First-principles data

[r2SCAN+rVV10 with HSE06 band edges] Rb2HgO2(001) (I4/mmm) on top of CuPN2(101) (I-42d): valence band offset of the film with respect to the substrate = -0.23 eV, conduction band offset of the film with respect to the substrate = -0.13 eV
[r2SCAN+rVV10 with HSE06 band edges] Cc Cu2SiS3(010) on I-42d SiO2(100): valence band offset of the film with respect to the substrate = 4.53 eV, conduction band offset of the film with respect to the substrate = -0.79 eV
[r2SCAN+rVV10 with dielectric-dependent hybrid r2SCAN band edges] AgGaTe2(110) (I-42d) on top of CuAlTe2(110) (I-42d) (remark: not checked against measurements): valence band offset of the film with respect to the substrate = 0.07 eV, conduction band offset of the film with respect to the substrate = -1.01 eV
[r2SCAN+rVV10 with HSE06 band edges] ScAl3N4(010) (Cm) [wurtzite (11-20)] on top of Ag2SO4(001) (Fddd): valence band offset of the film with respect to the substrate = 0.47 eV, conduction band offset of the film with respect to the substrate = 2.35 eV